Calculated properties

formula & system & functional & remark & result \\
\hline
bare Mo(110) surface & reaction [C2H5S]* + MoCl5 → Cl* + [C2H5S]MoCl4 at a full inhibitor layer of ethanethiol (bound by EtSH → C2H5S* + ½ H2; 5.9 per nm²), 1.54 nm² cell & optB88-vdW//r2SCAN+rVV10 & not checked against measurements & reaction energy (from the separated reactants to the separated products) -0.04 eV \\
reaction Ru(CH$_2$CHCHCH$_2$)(CO)$_3$* + O* → Ru(CH$_2$CHCHCH$_2$)(CO)$_2$* + CO$_2$* on the Ru(0001) surface & - & optB88-vdW//rev-vdW-DF2 & this method puts whole depositions too far uphill & reaction energy (each species adsorbed separately) 1.49 eV \\